Task: estimate the B3LYP-D4/C-PCM result for the second intermediate (Int2) in aqueous HF$_{2}$⁻ cleavage of the Si-Si bond in the SiF$_{3}$-SiH$_{2}$SiH$_{3}$ silicon cluster model (3 further explicit waters, etchant at 1 mol/L, associative path; at this point: adduct).
Answer: interatomic distance r(Si-Si) for the bond to the departing group 2.398 Å

Task: estimate the B3LYP-D4/C-PCM result for transition state 3 for the OH⁻-mediated scission of the Si–Si bond in Si(SiH$_{3}$)$_{2}$(OH)–SiH$_{3}$ (model cluster for Si) in water (2 further explicit waters, etchant at 1 mol/L, associative path; at this point: H transfer).
Answer: interatomic distance r(Si-Si) for the bond to the departing group 3.997 Å and magnitude of the imaginary vibrational frequency 1057 cm-1

Task: estimate the B3LYP-D4/C-PCM result for the first transition state in the aqueous oxidation of the Si-Si bond of SiH2-Si on an edge of a ten-atom cage cut from silicon and capped with H, as on a (100) face (a cluster model of silicon) by H2O2 with F⁻ (3 further explicit waters, etchant at 1 mol/L, its parts already together, multistep oxidation; at this point: Si-O forms and 2 H transfers).
Answer: interatomic distance r(Si-Si) for the bond to the departing group 2.428 Å, magnitude of the imaginary vibrational frequency 341 cm-1, Si-O distance (forming bond) 2.205 Å and angle between the incoming and leaving groups at the reaction center 176 degrees

Q: What does B3LYP-D4/C-PCM give for the first reaction intermediate for HF$_{2}$⁻(aq) cleaving the Si-Si bond of SiH$_{2}$(SiH$_{3}$)-SiH$_{3}$ (a silicon cluster model) (2 further explicit waters, etchant at 1 mol/L, associative path; at this point: adduct)?
A: The interatomic distance r(Si-Si) for the bond to the departing group is 2.344 Å, the d(Si–F) of the new bond is 1.949 Å and the bond angle between the newly attached and departing groups is 91 degrees.

Task: estimate the B3LYP-D4/C-PCM result for the third transition state in the aqueous cleavage of the Si-Si bond of SiH(OSiH3)2-SiH3 (a cluster model of silicon's native oxide) by NH2O⁻ (3 further explicit waters, etchant at 1 mol/L, associative path; at this point: H transfer).
Answer: interatomic distance r(Si-Si) for the bond to the departing group 4.147 Å and magnitude of the imaginary vibrational frequency 1347 cm-1

Q: What does B3LYP-D4/C-PCM give for the first intermediate in the aqueous cleavage of the Si-Si bond of SiH(SiH3)(OH)-SiH3 (a cluster model of silicon) by water (helped by NH3) (3 further explicit waters, etchant at 1 mol/L, associative path; at this point: adduct)?
A: The interatomic distance r(Si-Si) for the bond to the departing group is 2.355 Å.

Q: What does B3LYP-D4/C-PCM give for the first intermediate in the aqueous cleavage of the Si-Si bond of Si(OH)3-Si(SiH3)(GeH3)2 (a cluster model of SiGe) by F⁻ (3 further explicit waters, etchant at 1 mol/L, associative path; at this point: adduct)?
A: The interatomic distance r(Si-Si) for the bond to the departing group is 2.359 Å, the d(Si–F) of the new bond is 1.831 Å and the bond angle between the newly attached and departing groups is 87 degrees.

Task: estimate the B3LYP-D4/C-PCM result for the second intermediate in the aqueous cleavage of the Si-Si bond of Si(SiH3)2F-SiH3 (a cluster model of silicon) by water (helped by H3PO4) (3 further explicit waters, etchant at 1 mol/L, associative path; at this point: with the bond broken and a new group on the center).
Answer: interatomic distance r(Si-Si) for the bond to the departing group 4.246 Å, d(Si–O) of the new bond 1.652 Å and bond angle between the newly attached and departing groups 43 degrees

Task: estimate the B3LYP-D4/C-PCM result for the fourth transition state in the aqueous cleavage of the Si-Si bond of SiH2(NH2)-SiH3 (a cluster model of silicon-rich nitride) by F⁻ (3 further explicit waters, etchant at 1 mol/L, associative path; at this point: Si-Si breaks).
Answer: interatomic distance r(Si-Si) for the bond to the departing group 2.989 Å and magnitude of the imaginary vibrational frequency 175 cm-1

Q: What does B3LYP-D4/C-PCM give for the intermediate in the aqueous cleavage of the Si-Si bond of SiH(SiH3)F-SiH3 (a cluster model of silicon) by acid hydrolysis with H3O⁺ (3 further explicit waters, etchant at 1 mol/L, associative path; at this point: adduct)?
A: The interatomic distance r(Si-Si) for the bond to the departing group is 2.346 Å, the d(Si–O) of the new bond is 2.341 Å and the bond angle between the newly attached and departing groups is 81 degrees.

Q: What does B3LYP-D4/C-PCM give for the intermediate in the aqueous oxidation of the Si-Si bond of SiH2(OH)-SiH3 (a cluster model of silicon) by H2O2 with NH3 (3 further explicit waters, etchant at 1 mol/L, its parts already together, multistep oxidation; at this point: adduct)?
A: The interatomic distance r(Si-Si) for the bond to the departing group is 2.364 Å.

Q: What does B3LYP-D4/C-PCM give for the first intermediate in the aqueous oxidation of the Si-Si bond of Si(OH)3-SiH2PH2 (a cluster model of phosphorus-doped silicon) by peracetic acid (3 further explicit waters, etchant at 1 mol/L, multistep oxidation; at this point: adduct)?
A: The interatomic distance r(Si-Si) for the bond to the departing group is 2.370 Å.